Simulation summary

1. Hf2TaC2N in P3m1, neutral Hf vacancy (next to 3 C and 3 N), 54-atom cell: r2SCAN density of states within about 0.4 eV of the Fermi level 0.211 states/eV per atom
2. ordered Ta0.5Nb0.5N in No. 164: LDA density of states within about 0.4 eV of the Fermi level 0.275 states/eV per atom
3. Mo3TaS6Se2 in No. 187, neutral missing selenium atom, 48-atom cell: LDA density of states within about 0.4 eV of the Fermi level 0.188 states/eV per atom
4. AlCu3Nb2 in No. 194, neutral antisite copper on the aluminum sublattice, 36-atom cell: PBEsol density of states within about 0.4 eV of the Fermi level 1.097 states/eV per atom